Sn$_{Sb}$ in PoSbI (space group #12) (1/12 substitution) was studied in DFT-LDA, where its computed energy gap between occupied and unoccupied states equals 0.000 eV.
Within DFT (r2SCAN), Al$_{Ga}$ in Hf$_4$FeGa (space group #124) (1/4 substitution) is found to have an electronic DOS in a window of about ±0.4 eV centered on the Fermi energy of 0.957 states/eV per atom.